{"formula": "ordered AgTe0.5S1.5", "sg": "Cc", "case": "n-type conduction", "xc": "r2SCAN + SOC", "thermopower S with 1e+18 carriers/cm³ at 600 K [μV/K]": -652, "thermopower S with 1e+19 carriers/cm³ at 600 K [μV/K]": -454, "thermopower S with 1e+20 carriers/cm³ at 600 K [μV/K]": -261, "thermopower S with 1e+21 carriers/cm³ at 600 K [μV/K]": -91}
{"formula": "orthorhombic perovskite sodium tantalum oxide", "sg": "Pnma", "case": "holes", "xc": "r2SCAN + SOC", "thermopower S with 1e+18 carriers/cm³ at 600 K [μV/K]": 884, "thermopower S with 1e+19 carriers/cm³ at 600 K [μV/K]": 686, "thermopower S with 1e+20 carriers/cm³ at 600 K [μV/K]": 487, "thermopower S with 1e+21 carriers/cm³ at 600 K [μV/K]": 289}
{"formula": "Se2 Sr3 Te1", "sg": "P-3m1", "case": "holes", "xc": "HSE06 + SOC", "thermopower S with 1e+18 carriers/cm³ at 600 K [μV/K]": 531, "thermopower S with 1e+19 carriers/cm³ at 600 K [μV/K]": 336, "thermopower S with 1e+20 carriers/cm³ at 600 K [μV/K]": 158, "thermopower S with 1e+21 carriers/cm³ at 600 K [μV/K]": 56}
{"formula": "ordered GeTe0.25Se0.75", "sg": "Pmn2_1", "case": "holes", "xc": "r2SCAN + SOC", "remark": "The undoped crystal's own electrons and holes change the coefficient by 10 μV/K or more up to 10¹⁸ per cm³ at 600 K and up to 10¹⁹ at 900 K, and the second set's often at heavier doping and lower temperature too. Those values hang on the gap, and on giving electrons and holes the same relaxation time. r2SCAN usually makes a gap too narrow. HSE06 gives these bands a gap of 0.81 eV", "thermopower S with 1e+18 carriers/cm³ at 600 K [μV/K]": 590, "thermopower S with 1e+19 carriers/cm³ at 600 K [μV/K]": 412, "thermopower S with 1e+20 carriers/cm³ at 600 K [μV/K]": 230, "thermopower S with 1e+21 carriers/cm³ at 600 K [μV/K]": 94}
{"formula": "Al1 Cl1 H4 Na2 O4", "sg": "P4/nmm", "case": "n-type conduction", "xc": "HSE06 + SOC", "thermopower S with 1e+18 carriers/cm³ at 600 K [μV/K]": -484, "thermopower S with 1e+19 carriers/cm³ at 600 K [μV/K]": -288, "thermopower S with 1e+20 carriers/cm³ at 600 K [μV/K]": -116}
{"formula": "P7 Y1", "sg": "P2_1/c", "case": "holes", "xc": "r2SCAN + SOC", "remark": "The undoped crystal's own electrons and holes change the coefficient by 10 μV/K or more up to 10¹⁸ per cm³ at 600 K and up to 10¹⁹ at 900 K, and the second set's often at heavier doping and lower temperature too. Those values, of which some even have their sign reversed, hang on the gap, and on giving electrons and holes the same relaxation time. r2SCAN usually makes a gap too narrow. HSE06 gives these bands a gap of 1.14 eV", "thermopower S with 1e+18 carriers/cm³ at 600 K [μV/K]": 631, "thermopower S with 1e+19 carriers/cm³ at 600 K [μV/K]": 465, "thermopower S with 1e+20 carriers/cm³ at 600 K [μV/K]": 269, "thermopower S with 1e+21 carriers/cm³ at 600 K [μV/K]": 91}
{"formula": "thulium sesquisulfide", "sg": "R-3c", "case": "holes", "xc": "HSE06", "thermopower S with 1e+18 carriers/cm³ at 600 K [μV/K]": 690, "thermopower S with 1e+19 carriers/cm³ at 600 K [μV/K]": 493, "thermopower S with 1e+20 carriers/cm³ at 600 K [μV/K]": 302, "thermopower S with 1e+21 carriers/cm³ at 600 K [μV/K]": 141}
{"formula": "ordered SnTe0.75Se0.25", "sg": "Cmmm", "case": "n-type conduction", "xc": "r2SCAN + SOC", "remark": "The undoped crystal's own electrons and holes change the coefficient by 10 μV/K or more up to 10¹⁹ per cm³ at 300 K, up to 10²⁰ at 600 K and up to 10²⁰ at 900 K, and the second set's often at heavier doping and lower temperature too. Those values, of which some even have their sign reversed, hang on the overlap, and on giving electrons and holes the same relaxation time. r2SCAN can close a real gap. HSE06 gives these bands no gap", "thermopower S with 1e+18 carriers/cm³ at 600 K [μV/K]": 10, "thermopower S with 1e+19 carriers/cm³ at 600 K [μV/K]": -35, "thermopower S with 1e+20 carriers/cm³ at 600 K [μV/K]": -121, "thermopower S with 1e+21 carriers/cm³ at 600 K [μV/K]": -94}
{"formula": "ordered BeTe0.5Se0.5", "sg": "P-4m2", "case": "n-type conduction", "xc": "HSE06 + SOC", "thermopower S with 1e+18 carriers/cm³ at 600 K [μV/K]": -467, "thermopower S with 1e+19 carriers/cm³ at 600 K [μV/K]": -275, "thermopower S with 1e+20 carriers/cm³ at 600 K [μV/K]": -128}
{"formula": "ordered Mg0.75Hg0.25S", "sg": "P-43m", "case": "holes", "xc": "r2SCAN + SOC", "thermopower S with 1e+18 carriers/cm³ at 600 K [μV/K]": 789, "thermopower S with 1e+19 carriers/cm³ at 600 K [μV/K]": 591, "thermopower S with 1e+20 carriers/cm³ at 600 K [μV/K]": 394, "thermopower S with 1e+21 carriers/cm³ at 600 K [μV/K]": 204}
{"formula": "Br1 H1 O1 Rb2", "sg": "P2_1/m", "case": "holes", "xc": "r2SCAN + SOC", "remark": "The holes are so heavy that they may hop rather than move in bands, which the calculation assumes", "thermopower S with 1e+18 carriers/cm³ at 600 K [μV/K]": 888, "thermopower S with 1e+19 carriers/cm³ at 600 K [μV/K]": 690, "thermopower S with 1e+20 carriers/cm³ at 600 K [μV/K]": 491, "thermopower S with 1e+21 carriers/cm³ at 600 K [μV/K]": 292}
{"formula": "Be1 S2 Zn1", "sg": "P-4m2", "case": "holes", "xc": "HSE06 + SOC", "thermopower S with 1e+18 carriers/cm³ at 600 K [μV/K]": 631, "thermopower S with 1e+19 carriers/cm³ at 600 K [μV/K]": 434, "thermopower S with 1e+20 carriers/cm³ at 600 K [μV/K]": 245, "thermopower S with 1e+21 carriers/cm³ at 600 K [μV/K]": 105}